Calculated properties

r²SCAN on HSE06 geometries gives As incorporated on the Al sublattice (As_Al) in α-Al2O3 (R-3c) (charge -1, spin 1/2, about C3 symmetry, nucleus: Al with 6 O at 1.89 to 1.95 Å, 3.11 Å from the atom with the most spin) an aluminum-27 nuclear quadrupole coupling eQV_zz/h of 1.76 MHz and a ∫(ρ↑ − ρ↓) dV over the atom's Voronoi cell of -0.001 electrons.
DFT-HSE06 gives P incorporated on the Al sublattice (P_Al) in wurtzite AlN (P6_3mc) (charge -3, spin 1/2, about C1 symmetry, nucleus: Al with 4 N at 1.82 to 1.89 Å, 3.13 Å from the atom with the most spin) (remark: this charge is never the stable one) an aluminum-27 nuclear quadrupole coupling eQV_zz/h of -3.64 MHz, a quadrupole asymmetry parameter of 0.75, a ∫(ρ↑ − ρ↓) dV over the atom's Voronoi cell of 0.009 electrons, a s-projected spin magnetization within the atom's PAW sphere of 0.005 electrons, a PAW-sphere p spin population of the atom of 0.005 electrons and an integrated d spin density inside the atomic PAW sphere of 0.002 electrons.